Simulation summary

[MACE-MPA-0 (machine-learned potential)] BaZnSi (P63/mmc, #194), (10-10) biaxial strain, ε = +1.2%: strain energy per atom = 2.156 meV/atom, half-trace of the in-plane stress tensor (compression negative) = 1.032 GPa
[BLYP] stannic oxide (SnO2) (Fd-3m, #227), -3.6% axial strain in the [110] direction: strain energy per atom = 8.533 meV/atom, uniaxial tensile stress (negative in compression) = -4.732 GPa
[EAM (force field)] Fe2Pt5Ni3 (C2/m, #12), +2% axial strain in the [010] direction: strain energy per atom = 1.154 meV/atom, uniaxial tensile stress (negative in compression) = 1.438 GPa
[PET-OMat-S (machine-learned potential)] Ti2CoPt2CuAl2 (P-4m2, #115), shear strain of +4.5% between the [001] and [100] directions (remark: not the ground state): strain energy per atom = 7.531 meV/atom, shear stress τ = 3.773 GPa
[r²SCAN] La3AsS3 (P21/m, #11), under uniaxial strain of +1.6% in the [001] direction, other dimensions fixed: strain energy per atom = 2.221 meV/atom, uniaxial tensile stress (negative in compression) = 1.496 GPa
[SevenNet-0 (machine-learned potential)] RbErS2 (R-3m, #166), +2% axial strain in the [1-100] direction: strain energy per atom = 2.108 meV/atom, uniaxial tensile stress (negative in compression) = 1.266 GPa
[MACE-MPA-0 (machine-learned potential)] KYbBr3 (Pm-3m, #221), (111) biaxial strain, ε = +1.5%: strain energy per atom = 1.670 meV/atom, half-trace of the in-plane stress tensor (compression negative) = 0.479 GPa
[MACE-MPA-0+D3(BJ) (machine-learned potential)] Zn2OCl2 (Fddd), +0.5% uniaxial strain along [001]: strain energy per atom = 0.115 meV/atom, uniaxial tensile stress (negative in compression) = 0.432 GPa
[MEAM (force field)] silicon carbide (SiC) (P3m1, #156), (11-20) biaxial strain, ε = -2%: strain energy per atom = 12.57 meV/atom, half-trace of the in-plane stress tensor (compression negative) = -9.816 GPa
[GGA-PBEsol] Ba3Sc2Bi4 (C2/m, #12), (100) biaxial strain, ε = +0.75%: strain energy per atom = 0.589 meV/atom, half-trace of the in-plane stress tensor (compression negative) = 0.395 GPa
[r2SCAN+D3(BJ)] PtIn2GeO6 (R3, #146), +2.4% axial strain in the [0001] direction: strain energy per atom = 2.524 meV/atom, uniaxial tensile stress (negative in compression) = 2.895 GPa
[GGA-PBEsol] CaCu3O4 (Cmmm, #65), under uniaxial strain of -1.5% in the [010] direction, other dimensions fixed (remark: doubtful): strain energy per atom = 3.007 meV/atom, uniaxial tensile stress (negative in compression) = -5.428 GPa
[SevenNet-l3i5 (machine-learned potential)] Cu2CdIn2Se5 (Cm), +1.6% biaxial strain in the (001) plane: strain energy per atom = 2.360 meV/atom, half-trace of the in-plane stress tensor (compression negative) = 0.893 GPa
[GGA-PBEsol] SrIn2SnO6 (R-3), +1% biaxial strain in the (0001) plane, other dimensions held: strain energy per atom = 2.612 meV/atom, half-trace of the in-plane stress tensor (compression negative) = 2.975 GPa
[r²SCAN] Ba2CoAuN (P4/mmm, #123), +1% biaxial strain parallel to (001), zero out-of-plane strain (remark: doubtful): strain energy per atom = 1.774 meV/atom
[r²SCAN] Ag2GeS3 (Cc, #9), +3% biaxial strain parallel to (001), zero out-of-plane strain: strain energy per atom = 14.29 meV/atom, half-trace of the in-plane stress tensor (compression negative) = 3.294 GPa
[EAM (force field)] PtPd2Al (Fmmm, #69), +2% axial strain in the [100] direction (remark: doubtful): strain energy per atom = 1.793 meV/atom, uniaxial tensile stress (negative in compression) = 1.963 GPa
[rev-vdW-DF2] HfSn4Se10 (P-3m1, #164), -4.5% axial strain in the [1-100] direction: strain energy per atom = 16.17 meV/atom, uniaxial tensile stress (negative in compression) = -4.331 GPa
[SevenNet-l3i5 (machine-learned potential)] MnGaGe (P4/nmm, #129), (001) biaxial strain, ε = -1%: strain energy per atom = 1.401 meV/atom, half-trace of the in-plane stress tensor (compression negative) = -1.507 GPa
[Stillinger-Weber (force field)] CdZn4Se4Te (R3m, #160), (0001) biaxial strain, ε = +1%: strain energy per atom = 2.172 meV/atom, half-trace of the in-plane stress tensor (compression negative) = 1.387 GPa
[SevenNet-0 (machine-learned potential)] RuIrO4 (Pmn21, #31), (001) biaxial strain, ε = +2.4%: strain energy per atom = 8.298 meV/atom, half-trace of the in-plane stress tensor (compression negative) = 5.290 GPa
[PET-OMAD-S (machine-learned potential)] Ba2Ag4CuGe3 (P-4m2, #115), (001) biaxial strain, ε = +0.5%: strain energy per atom = 0.195 meV/atom, half-trace of the in-plane stress tensor (compression negative) = 0.259 GPa
[GGA-PBEsol] platinum pernitride (PtN2) (Pa-3, #205), +1.6% biaxial strain parallel to (001), zero out-of-plane strain: strain energy per atom = 11.64 meV/atom, half-trace of the in-plane stress tensor (compression negative) = 12.82 GPa
[r²SCAN] In2Ga3As2Sb3 (R3m), -0.8% biaxial strain in the (0001) plane: strain energy per atom = 1.451 meV/atom, half-trace of the in-plane stress tensor (compression negative) = -0.965 GPa
[Stillinger-Weber (force field)] CdHgS2 (R3m, #160), +1.5% biaxial strain parallel to (10-10), zero out-of-plane strain: strain energy per atom = 5.251 meV/atom, half-trace of the in-plane stress tensor (compression negative) = 2.184 GPa
[SevenNet-l3i5 (machine-learned potential)] Na4LiI5 (R-3m, #166), (11-20) biaxial strain, ε = -1%: strain energy per atom = 0.594 meV/atom, half-trace of the in-plane stress tensor (compression negative) = -0.289 GPa
[rVV10] Sn2H2Cl4 (P21/c, #14), +2% biaxial strain parallel to (001), zero out-of-plane strain: strain energy per atom = 1.474 meV/atom, half-trace of the in-plane stress tensor (compression negative) = 0.448 GPa
[GGA-PBEsol] CF-type monocalcium aluminate, (001) biaxial strain, ε = -1.5%: strain energy per atom = 5.479 meV/atom, half-trace of the in-plane stress tensor (compression negative) = -6.282 GPa
[MACE-MPA-0 (machine-learned potential)] Co3Pt (I4/mmm, #139), under uniaxial strain of -4.5% in the [001] direction, other dimensions fixed: strain energy per atom = 29.11 meV/atom, uniaxial tensile stress (negative in compression) = -17.51 GPa
[GGA-PBEsol] Mn5ZnGa4 (P4/mmm, #123), +2.4% biaxial strain parallel to (001), zero out-of-plane strain (remark: doubtful): strain energy per atom = 14.33 meV/atom
[SevenNet-0 (machine-learned potential)] BaSbH (P1, #1), +3% biaxial strain parallel to (010), zero out-of-plane strain: strain energy per atom = 9.092 meV/atom, half-trace of the in-plane stress tensor (compression negative) = 1.499 GPa
[GGA-PBEsol] Cs3NbO4 (Imm2, #44), (001) biaxial strain, ε = -1.5%: strain energy per atom = 1.974 meV/atom, half-trace of the in-plane stress tensor (compression negative) = -0.724 GPa